DFT results

With r2SCANh, we obtain for monoclinic yttrium hafnium tungsten oxide (Y<sub>2</sub>HfWO<sub>8</sub>) [C2, no. 5] a magnetic moment of 0.00 μB/atom.